| formula | symmetry | system | theory | result |
|---|---|---|---|---|
| CdAlInSeTe3 | P1 | - | LDA | calculated band gap 1.06 eV |
| Zn6TiO8 | Fm-3m | +0.75% uniaxial strain along [111] | r2SCAN | volume 10.4 Å³/atom |